Calculated properties

S at the (11$\bar{2}$3)[1$\bar{1}$00] symmetric tilt grain boundary in hcp Ru, solute concentration per unit boundary area: 1.21 nm⁻²; DFT-r2SCAN (remark: this method missed its lab check); lowest segregation energy E$_{seg}$,min with respect to the most stable solute site in bulk Ru (negative if bound) -2.15 eV